First-principles data

[a mean-field microkinetic model on r²SCAN+rVV10//rev-vdW-DF2 (worse than guessing on published processes)] thermal atomic layer deposition of TiSi2 on the Si-terminated (111) surface of C54-TiSi2 by sequential exposure to Ti(C6H6)2, SiH4 and H2, doses: 10 Pa for 2 s then 100 Pa for 10 s then 100 Pa for 10 s, with 5 s purges (remark: this model missed its lab check; the model has no sink for the precursor's carbon, so any that stays limits growth; saturation is unsure, as dense layers rebuild the surface; self-limited growth, with solid SiC favoured): net Si growth per cycle (300 °C) = 0.31 atoms/nm², net Ti growth per cycle (300 °C) = 0.15 atoms/nm², net Si growth per cycle (400 °C) = 1.4 atoms/nm², net Ti growth per cycle (400 °C) = 0.72 atoms/nm²